{"formula": "VMo8", "sg": "I4/mmm, #139", "case": "+0.8% biaxial strain in the (001) plane", "xc": "BEEF-vdW", "density of states within about 0.2 eV of the Fermi energy [states/eV per atom]": 0.584, "strain-induced change in total energy [meV atom⁻¹]": 2.901, "average of the two in-plane principal stresses (tension taken as positive) [GPa]": 3.755}
{"formula": "C54 TiSi2", "sg": "Fddd", "xc": "PBEsol+DMFT", "maximum long-time d-shell magnetic moment in the paramagnetic phase [μB]": 0.075, "largest instantaneous d-electron local moment [μB]": 1.637, "quasiparticle mass renormalisation": 1.095}